Simulation summary

transition-state theory on optB88-vdW//r²SCAN+rVV10 predicts that the reaction [C6H5N]H* + ZnEt2 → [C6H5N]ZnEt* + C2H6 (ZnEt2 = diethylzinc) at a full inhibitor layer of aniline (bound by aniline → C6H6N* + ½ H2; 4.5 per nm²), less one molecule per cell, on bare TiN(100) (1.78 nm² cell, gas at 10 Pa) (remark: not checked against measurements; with estimated vibrations) has a log10 of the reaction probability per collision (250 °C) of -11.8.